Q: What does r2SCAN meta-GGA give for the Y-Ru-Zn compound Y3RuZn2 (space group Cmmm)?
A: The ΔHf is -0.40 eV/atom.

Q: What does r2SCAN meta-GGA give for the Sr-Mg-In compound Sr2MgIn3 (space group Cm)?
A: The imaginary part of the interband dielectric function at 0.5 eV is 23, the imaginary part of the interband dielectric function at 0.75 eV is 28, the imaginary part of the interband dielectric function at 1 eV is 23, the imaginary part of the interband dielectric function at 1.25 eV is 19, the imaginary part of the interband dielectric function at 1.5 eV is 28 and the imaginary part of the interband dielectric function at 2 eV is 26.

Q: What does r2SCAN meta-GGA give for La2MgPt3Ge4 (lanthanum magnesium platinum germanide) (space group P-4m2)?
A: The unscreened Drude plasma frequency ħω_p is 4.50 eV, the minimum principal-axis bare plasma energy ħω_p,min is 2.98 eV, the lowest plasmon energy is 13.83 eV, the αs (opaque sample) is 46 %, the light transmittance τv of a 10 nm layer is 33 % and the width of the energy range where the principal components of Re ε differ in sign is 0.00 eV.

Task: estimate the r2SCAN meta-GGA result for FeZnSb2 (space group P-3m1).
Answer: real dielectric function ε1(633 nm) -2.2 and imaginary relative permittivity (2nk) at 633 nm 25

Task: estimate the r2SCAN+rVV10 result for C16H15N3O (space group P-1).
Answer: shortest H–N bond length 1.01 Å, shortest C–H bond length 1.08 Å, shortest C–O bond length 1.25 Å, shortest C–N bond length 1.34 Å and shortest C–C distance 1.38 Å

Q: What does r2SCAN meta-GGA give for SrFeZr2N4 (space group Cmcm)?
A: The Vzz(Zr) is -2.28 ×10²¹ V/m², the Zr quadrupolar asymmetry parameter ηQ is 0.96, the Zr quadrupolar coupling magnitude is 9.70 MHz and the Zr NQR frequency ν_NQR (highest line) is 2.58 MHz.

Task: estimate the r2SCAN meta-GGA result for KTlF4 (potassium thallium fluoride) (space group P3_1).
Answer: shortest Tl–F bond length 2.10 Å and shortest K–F bond length 2.55 Å

Q: What does r2SCAN+U shifted to the HSE06 gap give for CaV(CO3)2 (space group R-3)?
A: The no(589 nm) is 1.82 and the index of refraction along c at a wavelength of 589 nm is 1.60.